Simulation summary

compound & system & functional & remark & result \\
\hline
SiO2 on Si(001) under 1.5% biaxial compression & Si atom (bonded to 1 H at 1.46 Å, 1 O at 1.64 Å and 2 Si at 2.32 to 2.34 Å; 0.7 Å into the Si from the interface) in a stack & HSE06 ΔSCF & atoms' shifts narrowly missed their lab check; one small model of the interface; the frozen core made Si's shifts 12% too large in test molecules & silicon 2p binding energy minus its average over the interior of the Si layer 0.98 eV \\
Si & Al$_\text{Si}$-In$_\text{Si}$ associate, charge 0, atom: Si with 3 Si at 2.34 to 2.37 Å and 1 Al at 2.39 Å, 2.4 Å from the defect & PBEsol ΔSCF on r2SCAN geometries & such values missed their lab check; one k-point can split like atoms by about 0.3 eV; the frozen core may make Si's shifts 10 to 20% too large & Si 2p core-electron binding energy shift (ΔCEBE) relative to the pristine lattice -0.38 eV \\
SiO$_{2}$ on a 4H-SiC(11$\bar{2}$0) substrate & Si atom (bonded to 1 O at 1.65 Å and 3 C at 1.84 to 1.89 Å; 1.9 Å from the defect's centre; 0.8 Å into the 4H-SiC from the interface) at a C dangling bond (backed by three Si) (charge 0; spin moment 1 μB; 0.9 Å into the 4H-SiC from the interface) in a stack & HSE06 ΔSCF & atoms' shifts narrowly missed their lab check; one small model of the interface; the mean of any spin-split line; the frozen core made Si's shifts 12% too large in test molecules & ΔE$_{B}$(Si 2p) relative to the same atom in the defect-free system -0.03 eV \\
Si(001)/SiO$_{2}$/HfO$_{2}$ structure with lanthanum incorporated in the gate dielectric & Si atom (bonded to 1 H at 1.48 Å and 3 Si at 2.33 to 2.41 Å; 0.6 Å into the Si from the Si/SiO2 interface at the channel's upper face) in a stack & HSE06 ΔSCF & atoms' shifts narrowly missed their lab check; one small model of the interface; the frozen core made Si's shifts 12% too large in test molecules & silicon 2p binding energy minus its average over the interior of the Si layer 0.01 eV \\